1. IrH(PF3)4(ads) → IrH(PF3)3(ads) + PF3(ads) on mixed-terminated (Al/Ir) IrAl(110): optB88-vdW//rev-vdW-DF2 (remark: the same calculation in rev-vdW-DF2 missed its lab check; a lower path, on which other bonds change too, may exist) energy barrier for the surface reaction from the adsorbed initial state 0.87 eV, transition-state energy relative to the gas-phase reactant 0.10 eV
2. bond scission of adsorbed (CH3)3CNH2 that gives (CH3)3CNH* and H* on molybdenum (321): RPBE//rev-vdW-DF2 energy barrier for the surface reaction from the adsorbed initial state 0.72 eV, transition-state energy relative to the gas-phase reactant 0.11 eV
3. SiI3(ads) → SiI2(ads) + I(ads) on NiSi(111) with mixed Ni/Si termination: r2SCAN+rVV10//rev-vdW-DF2 (remark: the same calculation in rev-vdW-DF2 missed its lab check) energy barrier for the surface reaction from the adsorbed initial state 0.05 eV
4. SiBr2I* → SiBrI* + Br* on Si-terminated HfSi(210) (b < c < a): r2SCAN+rVV10//rev-vdW-DF2 (remark: the same calculation in rev-vdW-DF2 missed its lab check) energy barrier for the surface reaction from the adsorbed initial state 0.10 eV
5. dissociation step Mo(NH)Cl(ad) → MoCl(ad) + NH(ad) on β-Mo2N(001) with mixed Mo/N termination: RPBE//rev-vdW-DF2 energy barrier for the surface reaction from the adsorbed initial state 1.21 eV
6. BO* → B* + O* on Ni-terminated δ-Ni2Si(100) (b < a < c setting): r2SCAN+rVV10//rev-vdW-DF2 (remark: the same calculation in rev-vdW-DF2 missed its lab check) energy barrier for the surface reaction from the adsorbed initial state 2.04 eV
7. surface step SiCl3N(CH3)2(ads) → N(CH3)2(ads) + SiCl3(ads) on CsCl-structured RuSi(110) with mixed Ru/Si termination: optB88-vdW//rev-vdW-DF2 (remark: the same calculation in rev-vdW-DF2 missed its lab check; only an estimate, as no saddle converged) energy barrier for the surface reaction from the adsorbed initial state 1.20 eV, transition-state energy relative to the gas-phase reactant 0.38 eV
8. the reaction CH3CH2CH2* → CH3CH2CH* + H* on Si-terminated PtSi(011) (axes b < a < c): rev-vdW-DF2 (remark: this method missed its lab check; the barrier may be too low, as DFT didn't follow the whole path) energy barrier for the surface reaction from the adsorbed initial state 1.71 eV
9. HCO_ad → CO_ad + H_ad on the (010) facet of ScSi terminated by both Sc and Si (axis lengths c < a < b): RPBE//rev-vdW-DF2 (remark: the program warned about an electronic state) energy barrier for the surface reaction from the adsorbed initial state 0.53 eV
10. the reaction Co(Me-amd)2* → Co(CH3NC(CH3)NCH2)(Me-amd)* + H* on Al/Co-terminated CoAl(110), Me-amd: N,N'-dimethylacetamidinate: optB88-vdW//rev-vdW-DF2 (remark: the same calculation in rev-vdW-DF2 missed its lab check) energy barrier for the surface reaction from the adsorbed initial state 0.66 eV, transition-state energy relative to the gas-phase reactant -2.94 eV
11. reaction Ti(cyclo[CCHCHCHCHCH])(C6H6)* → Ti(C6H6)* + cyclo[CCHCHCHCHCH]* on Si-terminated C49-TiSi2(021) (axes a < c < b): rev-vdW-DF2 (remark: this method missed its lab check) energy barrier for the surface reaction from the adsorbed initial state 0.53 eV
12. the reaction CH3CH2I* → CH2CH2I* + H* on Cu(111): optB88-vdW//rev-vdW-DF2 (remark: the same calculation in rev-vdW-DF2 missed its lab check; a reactant or product has no intact minimum) energy barrier for the surface reaction from the adsorbed initial state 1.80 eV, transition-state energy relative to the gas-phase reactant 1.08 eV
13. surface reaction CH2CCH* → CHCCH* + H* on the Si-terminated IrSi(011) surface (axes b < a < c): RPBE//rev-vdW-DF2 energy barrier for the surface reaction from the adsorbed initial state 1.13 eV
14. reaction AlH(hfac)* → Al(hfac)* + H* on Ru(0001), hfac: hexafluoroacetylacetonate: r2SCAN+rVV10//rev-vdW-DF2 (remark: the same calculation in rev-vdW-DF2 missed its lab check) energy barrier for the surface reaction from the adsorbed initial state 0.08 eV
15. SiH2OC(CH3)(CHC(CH3)(O))* → SiHOC(CH3)(CHC(CH3)(O))* + H* on Si-terminated NiSi2(111): rev-vdW-DF2 (remark: this method missed its lab check) energy barrier for the surface reaction from the adsorbed initial state 0.51 eV
16. surface reaction Ta(CH3O)2(NH)* → Ta(CH3O)2* + NH* on the N termination of ε-phase TaN(10-11): RPBE//rev-vdW-DF2 energy barrier for the surface reaction from the adsorbed initial state 0.92 eV